{"compound": "Hf-N bond-breaking reaction in wet etching of an oxidized hafnium nitride surface (modeled as the cluster Hf(OH)3-NH2) by aqueous OH⁻", "system": "3 further explicit waters, etchant at 1 mol/L, hydrolysis", "method": "ωB97M-V/SMD//B3LYP-D4", "remark": "this method missed its lab check; the change with temperature is unreliable; the metal has fewer neighbors than in many solids, so may react far more easily than its film; the metal may hold too few waters; ωB97M-V's barriers on metals are below measured ones", "overall free-energy barrier ΔG‡ (80 °C, largest climb from the reactants or any earlier minimum) [kJ mol⁻¹]": 48.3, "base-10 logarithm of the per-bond Eyring rate in s⁻¹ at 80 °C and an etchant concentration of 1 mol L⁻¹": 5.7}
{"compound": "neutral Si atom interacting with a neutral Cd atom in vacuum", "system": "lowest electronic state found, classical scattering by the repulsive part of the potential, by centre-of-mass energy", "method": "scalar-relativistic PBE0", "remark": "not checked against measurements", "momentum-transfer cross section at 100 eV [Å²]": 3.77, "momentum-transfer cross section at 300 eV [Å²]": 2.33, "momentum-transfer cross section at 1000 eV [Å²]": 1.18, "momentum-transfer cross section at 3000 eV [Å²]": 0.567}